cubic Co (Fm-3m), free-standing [110] nanowire (d = 0.46 nm), 4 atoms per period / RPBE on rescaled PBEsol geometries / largest atomic magnetic moment 1.87 μB / lowest atomic magnetic moment (negative if opposed to the largest) 1.85 μB / net sum of the atomic magnetic moments (per 4-atom cell) 7.44 μB